## C (space group Fd-3m), interstitial C, charge +1, spin 1/2, about D2 symmetry, nucleus: C with 4 C at 1.50 to 1.55 Å, 3.53 Å from the atom with the most spin, mean of 4 alike
r²SCAN on HSE06 geometries results
remark: in a test radical the isotropic part was over 25% off the all-electron value
isotropic ¹³C hyperfine coupling constant: 10.7 MHz
dipolar ¹³C hyperfine coupling constant T (A∥ = a_iso + 2T): 1.24 MHz

## amorphous 1:3:2 indium-gallium-zinc oxide, O atom (neighbours Ga at 1.85 Å (which has 4 O), Ga at 1.93 Å (4 O), Ga at 2.05 Å (5 O)), pristine structure from quench run 2, 1 eV line broadening, absolute energy scale set by the measured peak of ZnO
r²SCAN with half a core hole results
remark: not checked against measurements; a learned potential made the glass
O K-edge XANES peak height (absolute cross section, peak 1 of 2): 1.14 Mb
σ_abs at O K-edge peak 2 of 2: 1.24 Mb

## InGaZnO4 (space group P2/m, No. 10), complex formed by a Li-for-Zn substitution and a Hf-for-In substitution, ordered-cation model, ground-state structure for each q
DD-r²SCAN results
remark: the supercell may bias an open shell's anisotropy; not checked against measurements
∂E^f/∂ε_biax, (001) plane, tensile ε > 0, q = +1, EF = VBM: 29 meV/%
strain derivative of the defect formation energy under uniaxial tension along [100], charge state +1, Fermi level at the VBM: -6 meV/%

## free-standing ZrO2 slab (parent phase: tetragonal P42/nmc, orientation: (112), cation layers: 8), planes indexed using lattice constants 3.6, 3.6, 5.2 Å, surface oxygen replaced by NH, 1 on each face of the 37 Å² cell
r²SCAN+rVV10 results
remark: not checked against measurements; it may have no barrier to the lower form; only metastable
effective coordination number (ECoN) of cation layer 1, counted from the surface (average of the two surfaces): 5.4
effective coordination number (ECoN) of cation layer 2, counted from the surface (average of the two surfaces): 6.1
effective coordination number (ECoN) of cation layer 3, counted from the surface (average of the two surfaces): 7.0
effective coordination number (ECoN) of cation layer 4, counted from the surface (average of the two surfaces): 6.65

## gas-phase dissociation SiMe(OEt) → SiMe + OEt
B2GP-PLYP-D3(BJ)//ωB97X-D3(BJ) results
remark: not checked against measurements; a structure keeps a stray imaginary mode
energy required to break the bond at T = 0 K: 4.70 eV

## alpha-GeTe, Gd-for-Ge substitution
r²SCAN+rVV10 results
Bader charge on Gd for defect charge state q = +1: 1.70 e

## bare Co(0001), reaction [C6H5N]H* + MoO2Cl2 → [C6H5N]MoO2Cl* + HCl at a full inhibitor layer of aniline (bound by aniline → C6H6N* + ½ H2; 2.0 per nm²), 1.47 nm² cell
rev-vdW-DF2//r²SCAN+rVV10 results
remark: not checked against measurements
reaction energy from the separated reactants to the adsorbed products: -1.51 eV

## vacuum-separated Hf0.5Zr0.5O2 (001) slab containing 6 cation planes and constructed from the antipolar orthorhombic structure (space group Pbca), 10.0 x 5.2 x 5.1 Å reference cell for hkl, interleaved Hf and Zr planes, top and bottom surfaces each with 5 H2O adsorbed per 53 Å² cell
r²SCAN+rVV10 results
remark: not checked against measurements
mean cation–anion bond length in cation layer 1 (numbered from the surface, average of the two faces): 2.138 Å
mean cation–anion bond length in cation layer 2 (numbered from the surface, average of the two faces): 2.141 Å
mean cation–anion bond length in cation layer 3 (numbered from the surface, average of the two faces): 2.141 Å

## gaseous ZnI⁺, singlet, cation of: zinc monoiodide
ωB97X-D3(BJ) results
Hirshfeld partial charge on zinc: 0.87 e
Hirshfeld partial charge on iodine: 0.13 e

## Si(100)-(2×1), with one H on each dimer atom, etch step H2O2(g) → H2O (near the surface, with no covalent bond to it) + O (on its neighbour Si and the site's own Si), with the surface's Si-Si (the named bond) parted (the first reaction of H2O2 near the Si-Si back bond of (*Si)SiF3; once the site has reacted with 2 HF), 1.18 nm² cell
transition-state theory on rev-vdW-DF2//r²SCAN+rVV10 results
remark: r2SCAN+rVV10 missed its lab check on barriers; another bond may react more easily
log10 of the reaction rate per free site (s⁻¹) from the gas at 1 Torr and 25 °C: -1.0
log10 of the reaction rate per free site (s⁻¹) from the gas at 1 Torr and 250 °C: 0.1
log10 of the reaction rate per free site (s⁻¹) from the gas at 1 Torr and 600 °C: 0.9
log10 of the rate coefficient in s⁻¹ for crossing the activation barrier from the adsorbed state, 25 °C: 5.0
log10 of the rate coefficient in s⁻¹ for crossing the activation barrier from the adsorbed state, 250 °C: 7.8
log10 of the rate coefficient in s⁻¹ for crossing the activation barrier from the adsorbed state, 600 °C: 9.3

## amorphous HfO2 surface bearing 6.7 OH groups per nm², benzoic acid adsorbed, 1.19 nm² of surface per supercell
transition-state theory on ωB97M-V//r²SCAN+rVV10 results
remark: not checked against measurements; one patch of a glass that a learned potential made
Ea(molecular desorption, 250 °C) in the Arrhenius rate law: 1.72 eV
log10(k_des/s⁻¹) for molecular desorption at 150 °C: -2.0
log10(k_des/s⁻¹) for molecular desorption at 250 °C: 2.0
log10(k_des/s⁻¹) for molecular desorption at 350 °C: 4.6
log10(k_des/s⁻¹) for molecular desorption at 450 °C: 6.5

## α-cristobalite SiO2(101) surface with 4.9 single silanols/nm², etch step (*O)SiF3 + CH2F2(g) → *OCH2F + SiF4(g) (CH2F2 breaking the last Si-O back bond; once the site has reacted with 2 HF), simulation box with 1.63 nm² in-plane area
transition-state theory on r²SCAN+rVV10 results
remark: this method missed its lab check on barriers
log10 of the reaction rate per free site in s⁻¹ from the gas phase at 1 Torr and 25 °C: -33.1
log10 of the reaction rate per free site in s⁻¹ from the gas phase at 1 Torr and 250 °C: -19.0
log10 of the reaction rate per free site in s⁻¹ from the gas phase at 1 Torr and 600 °C: -11.2
log₁₀[k(25 °C)/s⁻¹] for reaction from the adsorbed complex: -29.1
log₁₀[k(250 °C)/s⁻¹] for reaction from the adsorbed complex: -12.3
log₁₀[k(600 °C)/s⁻¹] for reaction from the adsorbed complex: -3.3

## vacancy-compensated Ba-doped HfO2 (monoclinic, P21/c) with 3.12% Ba on cation sites and 1.56% vacancies on O sites, epitaxially strained to the (001) plane of the polar phase at 0% biaxial strain, in its own lowest-energy orientation, single Hf31BaO63 SQS
r²SCAN+rVV10 results
remark: not checked against measurements
shortest edge length of the pseudo-cubic unit cell: 5.019 Å
length of the middle pseudocubic axis: 5.253 Å
longest cell edge in the pseudocubic setting: 5.254 Å

## gas-phase reaction Al(CH3CH(CH2)CH3)Br2 → Al(CH3)Br2 + CH3CHCH2
CCSD(T)//PBE0-D3(BJ) results
remark: not checked against measurements
ΔHr(T = 298 K): 79.0 kJ/mol

## a shorted capacitor of tetragonal (P4mm) PbTiO3 (001) between SrO-ended SrRuO3(001) electrodes, 17 cation planes thick, ending in TiO2, cubic perovskite SrRuO3 strained to fit the film, abrupt single-domain model, with Zr in place of all the outermost cations at its top interface, polarized toward the top interface
LDA on r²SCAN+rVV10 geometries results
remark: not checked against measurements; sensitive to spin; a band edge is near the Fermi level in r2SCAN+rVV10, so carriers may spill into the film; sensitive to spin in the reference capacitor; carriers spilled into the film in r2SCAN+rVV10, so barriers and fields reflect a pinned band edge, not the interface in the reference capacitor
n-type Schottky barrier shift at the top interface with respect to the stoichiometric case: 0.11 eV

## gaseous Mo(PhEt), name: (ethylbenzene)molybdenum
ωB97X-D3(BJ) results
distance from the Mo centre to the nearest ligand C atom: 2.153 Å
longest Mo–C distance from the central atom to a ligand: 2.159 Å